{"compound": "bare InAs(110)", "system": "Si atom (in SiH3; bonded to 3 H, and to As of the surface) of the adsorbed product of the step SiH3(NiPr2) → SiH3* + NiPr2*, coverage 0.64 per nm²", "method": "r2SCAN+rVV10", "remark": "the product may have lower forms", "shortest Si–H bond length [Å]": 1.48, "longest Si–H bond length [Å]": 1.49, "Si(adsorbate)-As(surface) bond distance [Å]": 2.34, "height above the topmost non-hydrogen atom of the adsorbate-free surface [Å]": 1.2}